Simulation summary

the reaction cyclo[CH(SiI)CHCHCHCH]* → cyclo[CH(Si)CHCHCHCH]* + I* on Ni/Si-terminated NiSi(111) by harmonic transition-state theory on r2SCAN+rVV10//rev-vdW-DF2 (remark: the same calculation in rev-vdW-DF2 missed its lab check on barriers; the surface itself rearranges) → log10 of the forward rate constant in s⁻¹ (200 °C) 11.4, log10 of the forward rate constant in s⁻¹ (300 °C) 11.7, log10 of the forward rate constant in s⁻¹ (400 °C) 11.8, log10 of the backward rate constant in s⁻¹ (300 °C, per site at unit coverages) 4.4